{"formula": "(NH4)2C4O6N8·2H2O", "sg": "P-1", "xc": "r²SCAN+rVV10", "density [g/cm³]": 1.78, "energy above competing phases [meV/atom]": 390, "cohesive energy [eV/atom]": 4.17}
{"formula": "triclinic SrPbO₃ (strontium plumbate)", "sg": "P1̄", "measured": "SrPbO3 (perovskite, Pnma): density = 7.828 g/cm³ (from unit-cell volume)", "xc": "r²SCAN", "density [g/cm³]": 6.93, "energy above competing phases [meV/atom]": 112, "cohesive energy [eV/atom]": 4.45}
{"formula": "hexagonal GaMgNd", "sg": "P6̄2m", "xc": "r²SCAN", "density [g/cm³]": 5.45, "energy above competing phases [meV/atom]": -60, "states at Fermi level [per eV per atom]": 0.11}
{"formula": "rhombohedral NaBiS₂ (sodium bismuth sulfide)", "sg": "R3̄m", "xc": "r²SCAN+rVV10", "density [g/cm³]": 5.26, "energy above competing phases [meV/atom]": -96, "cohesive energy [eV/atom]": 3.34}
{"formula": "monoclinic Hf₄CN₂", "sg": "C2/m", "xc": "r²SCAN", "density [g/cm³]": 13.19, "energy above competing phases [meV/atom]": 102, "cohesive energy [eV/atom]": 7.47, "states at Fermi level [per eV per atom]": 0.25}
{"formula": "GaGeTe", "sg": "R-3m", "measured": "density = 5.3 g/cm³ (rhombohedral, directly measured, below X-ray density)", "xc": "r²SCAN", "density [g/cm³]": 5.21, "energy above competing phases [meV/atom]": -2, "cohesive energy [eV/atom]": 3.29}
{"formula": "Li2CoSn3O8", "sg": "R-3m", "xc": "r²SCAN", "density [g/cm³]": 5.52, "energy above competing phases [meV/atom]": 32, "cohesive energy [eV/atom]": 4.68}
{"formula": "tetragonal Au₄Pd₂La", "sg": "I4/mmm", "xc": "r²SCAN", "density [g/cm³]": 14.10, "energy above competing phases [meV/atom]": 33, "cohesive energy [eV/atom]": 4.25, "states at Fermi level [per eV per atom]": 0.36}
{"formula": "tetragonal TiErSb", "sg": "I4/mmm", "xc": "r²SCAN", "density [g/cm³]": 8.03, "energy above competing phases [meV/atom]": 36, "states at Fermi level [per eV per atom]": 0.58}
{"formula": "monoclinic Os₃₅DyTb₁₈Si₃₆", "sg": "C2", "xc": "r²SCAN", "density [g/cm³]": 11.69, "energy above competing phases [meV/atom]": 29, "states at Fermi level [per eV per atom]": 0.51}
{"formula": "LaSbOSe2", "sg": "P4/nmm", "xc": "optB86b-vdW", "density [g/cm³]": 6.01, "energy above competing phases [meV/atom]": -9}
{"formula": "orthorhombic Ni₂Co₂GdB", "sg": "Cmm2", "xc": "r²SCAN", "density [g/cm³]": 9.07, "energy above competing phases [meV/atom]": 60, "cohesive energy [eV/atom]": 5.11, "states at Fermi level [per eV per atom]": 0.78}